Calculated properties

Crystal & Space group & Case & Theory & Result \\
\hline
Y6IrO12 & R-3 & - & Meep, on r²SCAN with the gap of HSE06 & extinction ratio of the wire grid at 193 nm 8.3 dB; transmittance of the wire-grid polariser at a wavelength of 193 nm 56 % \\
CsFe3Te3 & P-3 & double counting: fixed, bands: r2scan, kelvin: 600 & r²SCAN+DMFT at 600 K with a fixed double counting & relative change in resistivity for a tenfold reduction in the assumed scattering rate 2 %; DMFT power factor in the paramagnetic state at 600 K 0.2 μW/(cm K²); paramagnetic DMFT electronic thermal conductivity at 600 K 2.2 W m⁻¹ K⁻¹ \\
(0001)-oriented rhombohedral Na$_{3}$Li(CN$_{2}$)$_{2}$ surface & R$\bar{3}$, rhombohedral & - & DFT (r2SCAN) & surface energy per unit area 0.26 J/m² \\
tetragonal Ti$_{2}$OTe$_{2}$ & I4/mmm, tetragonal & - & r²SCAN+D4 & modulus of elasticity in shear 29 GPa; modulus of elasticity 70 GPa \\